Crystal & Functional & Shortest bond from adsorbate N to surface Mo [Å] & Longest C-H bond length within the adsorbate [Å] & C-N bond length within the adsorbate [Å] & N-H bond length within the adsorbate [Å] \\
\hline
CH$_3$NH/Mo(110) & rev-vdW-DF2 & 2.17 & 1.11 & 1.48 & 1.03 \\